Simulation summary

HSE06 hybrid DFT predicts that Ti₂CaPbO₆ [#160] (-3% (0001) biaxial strain) has a computed Eg of 3.42 eV.

r2SCAN meta-GGA gives Ba2FeNbO6 [P4/mmm] (P4/mmm order with 33% unlike pairs) (remark: not the ground state) a computed Eg of 0.00 eV.